The reaction [C6H5N]H* + Hf(NMe2)4 → [C6H5N]Hf(NMe2)3* + HNMe2 (Hf(NMe2)4 = tetrakis(dimethylamido)hafnium) at a full inhibitor layer of aniline (bound by aniline → C6H6N* + ½ H2; 3.0 per nm²) on clean Rh(111) (supercell area of 0.99 nm²) was studied in r2SCAN+rVV10 (remark: r2SCAN+rVV10's magnetism here may be an artefact), where its reacting H-N distance at the transition state (shorter of two) equals 1.29 Å, its reacting H-N distance at the transition state (longer of two) equals 1.32 Å, its reacting Hf-N distance at the transition state (shorter of two) equals 2.27 Å and its reacting Hf-N distance at the transition state (longer of two) equals 2.28 Å.

Within r2SCAN+rVV10, the reaction O-H* + Hf(NMe2)4 → O-Hf(NMe2)3* + HNMe2 (Hf(NMe2)4 = tetrakis(dimethylamido)hafnium) at a full inhibitor layer of pyridine (bound by pyridine → pyridine*; 1.9 per nm²) on model Ru native oxide: disordered RuO₂ overlayer on Ru(0001), 3.8 OH per nm² (supercell area of 1.57 nm²) (remark: one patch of a glass that a learned potential made; the reference layer relaxed to a lower form) is found to have a reacting H-N distance at the transition state of 1.51 Å, a reacting Hf-O distance at the transition state of 3.36 Å, a reacting O-H distance at the transition state of 1.09 Å and a reacting Hf-N distance at the transition state of 2.25 Å.

Within r2SCAN+rVV10, the reaction N-H* + Hf(NMe2)4 → N-Hf(NMe2)3* + HNMe2 (Hf(NMe2)4 = tetrakis(dimethylamido)hafnium) at a full inhibitor layer of phenol (bound by phenol → C6H5O* + H*; 1.7 per nm²), less one molecule per cell, on a-Si₃N₄ with an areal density of 4.3 per nm² for NH₂ and 4.3 per nm² for NH (supercell area of 1.16 nm²) (remark: one patch of a glass that a learned potential made; the slab has a lower form) is found to have a reacting H-N distance at the transition state (shorter of two) of 1.24 Å, a reacting H-N distance at the transition state (longer of two) of 1.34 Å, a reacting Hf-N distance at the transition state (shorter of two) of 2.27 Å and a reacting Hf-N distance at the transition state (longer of two) of 2.37 Å.

Within r2SCAN+rVV10, the reaction O-H* + Hf(NMe2)4 → O-Hf(NMe2)3* + HNMe2 (Hf(NMe2)4 = tetrakis(dimethylamido)hafnium) at a full inhibitor layer of benzotriazole (bound by benzotriazole + OH* → C6H4N3* + H2O; 4.2 per nm²) on OH-terminated amorphous HfO₂ (6.7 OH nm⁻²) (supercell area of 1.19 nm²) (remark: a surface atom is drawn up, over an unknown barrier; an unconfirmed saddle; one patch of a glass that a learned potential made) is found to have a reacting H-N distance at the transition state of 1.43 Å, a reacting Hf-O distance at the transition state of 2.35 Å, a reacting O-H distance at the transition state of 1.14 Å and a reacting Hf-N distance at the transition state of 2.25 Å.